{"formula": "BeZnSi2As4", "sg": "No. 121", "xc": "HISS", "theoretical bandgap [eV]": 1.49}